## OH-terminated m-ZrO2(-111) (4.5 bridging OH nm⁻²), surface Zr atom (bonded to 6 O, and to Cl of the adsorbate; 1.6 Å below the adsorbate-free surface's top heavy atom; one of 2 alike) beside reacted Si(nPr)Cl3 (split into C3H7Cl2Si (on O and Zr) and Cl (on Zr)), surface coverage 0.75 nm⁻²
PBEsol ΔSCF on r2SCAN+rVV10 geometries results
remark: its lab check passed, but had no case like this; other products may be lower; less sure for a transition metal in a compound
Zr 3d5/2 chemical shift referenced to the substrate's own Zr 3d5/2 line: 0.09 eV